{"compound": "LaNi3Cu2", "space_group": "P6/mmm", "method": "r²SCAN", "volume per atom [Å3/atom]": 14}
{"compound": "tetragonal potassium sodium lithium selenide (KNaLi2Se2)", "space_group": "No. 99", "method": "r²SCAN", "ΔH_f [eV per atom]": -1.4}
{"compound": "trigonal Mo3SnS7Te", "space_group": "No. 156", "method": "HSE06+D3(BJ)", "remark": "without LO-TO splitting", "top zone-centre optical mode [cm^-1]": 480}
{"compound": "tetragonal VPd5Zn intermetallic", "space_group": "No. 123", "method": "SG4", "volume per atom [Å3/atom]": 15}